First-principles data

r2SCAN (Freysoldt) predicts that isolated tin in 3-nm-thick HfO2 atop 1.1-nm-thick SiO2 has a binding energy of 0.000 eV, a log10 threshold voltage drift (mV) of -0.854, a log₁₀[Jg/(A/cm²)] of -3.13 and a log₁₀ RTN (µV) of 2.19.